Calculated properties

Within r²SCAN+rVV10, La1 Mg1 Rb1 S3 [Cmcm] is found to have a theoretical band gap of 3.30 eV.